DFT results

[GGA-PBEsol] CsMg4PAs2 (P4/mmm): lowest optical phonon at the zone centre (negative if imaginary) = 42.25 cm⁻¹
[GGA-PBEsol] BaPO3 (R3m): lowest optical phonon at the zone centre (negative if imaginary) = -31.40 cm⁻¹